formula, symmetry, case, method, remark, result
w-AlN, -, "complex of a S substitutional on N and an Al-site vacancy (SN–VAl), charge +1, spin 3/2, about Cs symmetry, nucleus: N with 4 Al at 1.89 Å, 2.87 Å from the atom with the most spin, mean of 2 alike", HSE06, the ground state is unsure, a_iso(¹⁴N) 1.41 MHz; axial part b of the ¹⁴N hyperfine interaction (A∥ = a_iso + 2b) 0.78 MHz; ¹⁴N NQCC 0.12 MHz; nuclear quadrupole coupling asymmetry η 0.82; spin density integrated over the atom's Voronoi cell 0.039 electrons; integrated s spin density inside the atomic PAW sphere 0.002 electrons
wurtzite GaN, P63mc, "Al on Ga's site next to Ca on Ga's site, charge 0, spin 1/2, about C1 symmetry, nucleus: N with 4 Ga at 1.92 to 1.96 Å, 2.89 Å from the atom with the most spin", PBEsol on HSE06 geometries, -, a_iso(¹⁴N) 2.00 MHz; axial part b of the ¹⁴N hyperfine interaction (A∥ = a_iso + 2b) 3.20 MHz; ¹⁴N NQCC 0.29 MHz; spin density integrated over the atom's Voronoi cell 0.060 electrons